DFT results

compound	space group	theory	result
RhCuAg2 intermetallic	P4/mmm	DFT (PBEsol)	elastic tensor component C12 112.3 GPa; elastic tensor component C13 138.9 GPa; elastic tensor component C33 186.2 GPa; elastic tensor component C44 75.12 GPa; maximum site-projected spin moment 0.359 Bohr magnetons; direction-averaged ωp 5.915 eV
LaVBN	P4/nmm	DFT (PBEsol)	elastic tensor component C12 157.5 GPa; elastic tensor component C13 82.03 GPa; elastic tensor component C33 296.8 GPa; elastic tensor component C44 62.54 GPa; Poisson's ratio (Voigt–Reuss–Hill average) 0.309; isotropic aggregate VP 6.149 km/s